According to crystal optics for second-harmonic generation (r2SCAN's bands, shifted to HSE06's gap), Rb2LiPO4 (Cmc21) has a birefringence Δn at 1064 nm of 0.003.